La2AsSe [P4/mmm] / LDA (remark: doubtful: it includes the strain energy of another functional's geometry) / energy per atom referenced to the Pmmn atomic arrangement: -0.688 meV/atom
triclinic TeSeO4 [P-1, #2] / B1WC (remark: doubtful: it includes the strain energy of another functional's geometry) / energy per atom referenced to the Pmmn atomic arrangement: -29.58 meV/atom
orthorhombic Mg2SSe [Fmmm, #69] / PBEsol / energy per atom referenced to the Pmmn atomic arrangement: 0.150 meV/atom